According to DFT (PBEsol), ordered PtSi$_{0.75}$Ge$_{1.25}$ (P$\bar{4}$3m, #215) has a formation energy of -0.39 eV/atom.